Computed values

trigonal MoTiS2Se2 (P3m1), neutral point defect Mo_Ti, 24-atom supercell, referenced to the pure elements by rev-vdW-DF2 (remark: doubtful: it includes the strain energy of another functional's geometry) => formation enthalpy 1.58 eV
tetragonal SnPbCs2Br2Cl4 (I4/mmm) by AM05 (remark: doubtful: it includes the strain energy of another functional's geometry) => energy of mixing ΔE_mix (reference states: Cs2PbSnBr6 and Cs2PbSnCl6, both in space group Fm-3m) 1.898 meV per atom
rhombohedral ordered AlP0.5Sb0.5 (R3m) by MACE-MPA-0 (machine-learned potential) => formation enthalpy -0.32 eV/atom
LiAlW2O8 (P2), neutral Al interstitial, 24-atom cell by PBEsol => total spin magnetic moment of the cell 0.972 μB, largest local magnetic moment (spin contribution) 0.096 μB
beta-Ga2O3 (C2/m), (001) facet, thickness t = 11.2 Å by rev-vdW-DF2 => conduction band minimum below the vacuum level 5.77 eV; vs measured: Ga2O3 (C2/m): electron affinity = 4 eV
CsKPbO3 (P21/m) by PBEsol => avg. distance from Cs to its 5 NNs 3.197 Å, avg. distance from K to its 5 NNs 2.657 Å
Ga2AlPAs2 (P3m1) by PBE => electron band mass 0.09 m_e
orthorhombic VTaO5 (Pmm2), point defect N_O (site 3 of 6), N doping level: 5% by r²SCAN => a-axis lattice constant 3.723 Å, b-axis lattice constant 12.50 Å, c-axis lattice parameter 3.907 Å, average nearest-neighbor distance at the doped site 1.690 Å, volumetric strain based on volume per atom 0.188 %
monoclinic ordered Mg2AsBr0.5Cl0.5 (P2/m) by SevenNet-0 (machine-learned potential) => energy of mixing ΔE_mix (reference states: Mg2AsBr and Mg2AsCl, both in space group R-3m) -10.50 meV per atom
HfZrO4 (Pc) by PBE => atomic volume 11.8 Å³ per atom
trigonal In6PN5 (P31m) by PBEsol => atomic volume 16.8 Å³ per atom
rhombohedral Sb2Te3 (R-3m), isolated sheet, 1L by PBEsol+D3(BJ) => conduction band minimum below the vacuum level 4.02 eV
orthorhombic Cs3OCl (Pnma), (010) facet, thickness t = 6.7 Å by PBE => ionization potential 2.09 eV
PbCdSeTe (R3m), neutral Cd vacancy, 28-atom cell, from the pure elements by PET-OMat-S (machine-learned potential) => formation enthalpy 1.42 eV
orthorhombic TiSi (Cmmm), (010) facet, thickness t = 12.4 Å by PW91 => work function Φ 3.60 eV
monoclinic NiPdGe2 (P21/m), (010) facet, thickness t = 7.0 Å by LDA (remark: doubtful: it includes the strain energy of another functional's geometry) => γ_surf 1.62 J m⁻²
orthorhombic WVN2 (Imm2), (100) facet, thickness t = 9.8 Å by PBEsol => γ_surf 2.93 J m⁻²
orthorhombic Ti2CSi (Imm2), (100) facet, thickness t = 8.8 Å by LDA => density of states N(E) averaged over approximately EF ± 0.2 eV 0.910 states/eV per atom
monoclinic ordered Ge0.5Si0.5O2 (C2), (001) facet, thickness t = 19.0 Å by SCAN => ionization potential 8.43 eV
orthorhombic Zn2CdO3 (Imm2) by SevenNet-l3i5+D3(BJ) (machine-learned potential) => formation enthalpy -1.29 eV/atom
monoclinic Pt2SnS6 (C2/m), isolated sheet, 2-layer slab by PET-OMAD-S+D3(BJ) (machine-learned potential) => cleavage energy Ecl 0.60 J m⁻²
Ge3C (P3m1), Si substituting for Ge (site 6 of 6), 1 in 24 by PBEsol => a-axis lattice constant 3.599 Å, c-axis lattice parameter 12.18 Å, mean dopant-site bond length (CN = 4) 2.330 Å, volumetric strain based on volume per atom -0.447 %
rhombohedral ordered Hf0.2Ti0.8N (R-3m) by PET-OMAD-S (machine-learned potential) => bulk elastic modulus 263 GPa
rhombohedral Al4CuPt (R-3m), neutral point defect Pt_Al (10-fold site), 24-atom supercell, referenced to the pure elements by SevenNet-l3i5 (machine-learned potential) (remark: doubtful: a label or description may not fit the structure that was computed) => formation enthalpy -0.29 eV
InGaO3 (P63/mmc), Ge substituting for Ga, 25% Ge by PBE => a-axis lattice constant 3.395 Å, c-axis lattice parameter 12.24 Å, mean dopant-site bond length (CN = 5) 1.973 Å, volumetric strain based on volume per atom 1.719 %
trigonal ZnCdMgO3 (P3m1), point defect N_O (next to 3 Cd and 3 Zn), 1 out of 12 by PBEsol => ΔE_sub 4.36 eV
hexagonal ZnNa6S4 (P63mc) by LDA (remark: doubtful: it includes the strain energy of another functional's geometry) => formation enthalpy -1.13 eV/atom
hexagonal close-packed Re, (11-20) facet, thickness t = 6.9 Å by r²SCAN (remark: doubtful: it includes the strain energy of another functional's geometry) => γ_surf 3.37 J m⁻²
orthorhombic FeMn3NbTi (Cmc21) by PET-OMat-S (machine-learned potential) => formation enthalpy -0.24 eV/atom
orthorhombic PtSnS4 (Imma), (110) facet, thickness t = 5.1 Å by PBEsol => computed VBM–CBM gap 0.33 eV
tetragonal Pt3Ir (P4/mmm) by LDA => density of states N(E) averaged over approximately EF ± 0.2 eV 1.713 states/eV per atom
ScTaB2 (Pmn21) by PET-OMat-S (machine-learned potential) => formation enthalpy -0.65 eV/atom